| formula | space group | system | functional | remark | result |
|---|---|---|---|---|---|
| AlCu₅Zn₂ | #139 | (100) facet, 9.3 Å film | DFT-HSE06 | doubtful: it includes the strain energy of another functional's geometry | surface formation energy 1.35 J m-2 |
| Fe₂MgMnN | #123 | - | PBEsol+DMFT | - | highest long-lived on-site d-electron moment in the paramagnetic (PM) phase 3.077 Bohr magnetons; largest instantaneous d-shell magnetic moment 3.322 Bohr magnetons |
| RuFeIr4 | Pmmm | (110) surface, 6.5 Å film | DFT-PBEsol | - | surface formation energy 2.61 J m-2 |
| Ge₃O₈Zr | #3 | - | DFT-HSE06 | - | computed band-gap energy 4.74 eV |
| WC-type BRu | - | (112̄0) facet, 7.1 Å film | DFT-PBEsol | - | surface formation energy 3.42 J m-2 |
| SrCu | P63/mmc | Zn substituting for Cu (site 2 of 2), 1 in 16 | DFT-HSE06 | doubtful | DOS near E_F (about ±0.4 eV) 0.510 states/eV per atom |
| Pb₂Se₂SnTe | #156 | neutral antisite Sn on the Pb sublattice (Sn_Pb) (next to 3 Se and 3 Te), 24-atom cell, from the pure elements | SevenNet-0 (machine-learned potential) | - | E_f 0.27 eV |
| CrGaSe3 | Cmc21 | - | SOGGA | - | max. atomic spin moment m_s 2.961 Bohr magnetons |